Q: What does r2SCAN+rVV10 give for antipolar orthorhombic (Pbca) ZrO2 with Gd on 6.25% of the cation sites and compensating vacancies on 1.56% of the O sites (clamped to the polar phase's (111) plane at +2% biaxial strain, in its own lowest orientation, one quasi-random Zr30Gd2O63 cell)?
A: The mean Bader charge of Gd is 2.21 e, the mean Bader charge of Zr is 2.69 e and the mean Bader charge of O is -1.35 e.